Simulation summary

Task: estimate the DFT (PBEsol) result for Ti<sub>3</sub>Sr<sub>2</sub>BaO<sub>9</sub> [P-3m1].
Answer: formation enthalpy -3.2 eV per atom

Task: estimate the DFT (PBEsol) result for ReMg<sub>3</sub>H<sub>7</sub> [P6<sub>3</sub>/mmc].
Answer: formation enthalpy -0.3 eV per atom

Q: What does DFT (PBE) give for RbNaSe [F-43m]?
A: The formation enthalpy is -1.0 eV per atom.

Q: What does PET-OMAD-S (machine-learned potential) give for HfTaSi<sub>2</sub> [Pmmn]?
A: The formation enthalpy is -0.4 eV per atom.

Q: What does LAK give for Cr<sub>3</sub>MoO<sub>8</sub> [P2/m] (remark: doubtful: it includes the strain energy of another functional's geometry)?
A: The formation enthalpy is -2.2 eV per atom.

Q: What does LAK give for ZrP<sub>2</sub> (zirconium diphosphide) [P6/mmm] (remark: doubtful: it includes the strain energy of another functional's geometry)?
A: The formation enthalpy is -0.2 eV per atom.

Q: What does DFT (PBEsol) give for IrPtSi [F-43m]?
A: The formation enthalpy is -0.7 eV per atom.

Q: What does r2SCAN meta-GGA give for ZnPbSe<sub>2</sub> [R-3m]?
A: The formation enthalpy is -0.6 eV per atom.

Q: What does DFT-LDA give for PbSiF<sub>6</sub> (lead silicofluoride) [R-3]?
A: The formation enthalpy is -3.2 eV per atom.

Task: estimate the PET-OMat-S+D3(BJ) (machine-learned potential) result for InSc<sub>2</sub>Y<sub>2</sub>N<sub>5</sub> [R3m].
Answer: formation enthalpy -1.6 eV per atom

Task: estimate the WC result for GeSi<sub>3</sub>O<sub>8</sub> [P321] (P321 site ordering, fraction of unlike pairs = 12%) (remark: doubtful: it includes the strain energy of another functional's geometry).
Answer: formation enthalpy -2.4 eV per atom

Q: What does PBE+D4 give for AgPO<sub>2</sub>H<sub>2</sub> [C2/m]?
A: The formation enthalpy is -0.7 eV per atom.